At the PBEsol level, In7AsSb6 (R3m) shows a D(E) averaged from about 0.4 eV below to about 0.4 eV above EF of 0.072 states/eV per atom, a Hill-averaged shear modulus GH of 20.98 GPa, a polycrystalline Young's modulus (Hill) of 54.34 GPa, an elastic stiffness constant C11 of 76.05 GPa, an elastic stiffness constant C12 of 30.46 GPa and an elastic stiffness constant C13 of 25.82 GPa. At the HSE06 level, Sn5Se4Te (R-3m, No. 166) shows a calculated band gap of 0.0 eV. As measured, SnSe0.8Te0.2 (alloy, Pnma) has an optical gap of 0.6 eV (298 K, Te content approximately 20%, near solubility limit). According to PET-OMAD-S (machine-learned potential), ZrNH (F-43m, No. 216) (remark: without LO-TO splitting) has a top zone-centre optical mode of 1151 1/cm. According to PBEsol, Eu4STe3 (C2/m, No. 12) has a mass density of 7.047 g/cc, an average distance from each atom to its closest neighbor of 3.033 Å, a unit cell dimension a of 14.61 Å, a lattice constant b of 4.386 Å, a unit-cell parameter c of 7.647 Å and a conventional unit-cell parameter β of 100.3 degrees. At the PBEsol level, InGaBSb3 (Cm, No. 8) shows a speed of sound (shear waves, polycrystal) of 2.396 km/s and a Debye temperature from elastic constants of 266.9 K. According to r2SCAN, Na2LiInBr2Cl4 (P1, No. 1) ([100] axis strained by +1.6%, remaining dimensions unchanged) has an average distance from each atom to its closest neighbor of 2.602 Å, a shortest Br nearest-neighbour distance of 2.635 Å and a largest Br–ligand distance in the first coordination shell of 3.081 Å. At the PET-OMat-S (machine-learned potential) level, Li2SnO3 (Cmmm) (+1.2% uniaxial strain along [100]) shows a strain energy of 0.979 meV per atom and a uniaxial stress (tension positive) of 2.395 GPa. According to PBEsol, Mg2TiCu (I4/mmm, No. 139) has a K0 of 71 GPa.